Simulation summary

r2SCAN gives CoNi2InC (space group P4/mmm) a ρλ figure of merit along the worst transport axis of 15.7 ×10⁻¹⁶ Ω m² and a spin polarization of the current of 44 %.